Simulation summary

When the removal of one surface atom as SiCl4(g) on Si(111) with a full top-site Cl termination (one Cl per top Si atom) after adsorbing 1.7 Cl per nm² (1.15 nm^2 surface supercell) is calculated with r2SCAN+rVV10 (remark: not checked against measurements; a rebuilt layer, which a real surface needn't reach; an upper bound), the ΔE_removal at the most favorable site found, with any ligands drawn from the surface is 1.48 eV.